Calculated properties

Calculations on Tl2InSbS4 in I-42m with rSCAN (remark: doubtful: it includes the strain energy of another functional's geometry) yield a Tl3SbS4–In3SbS4 mixing energy (I-43m endmembers as reference) of 0.119 meV/atom.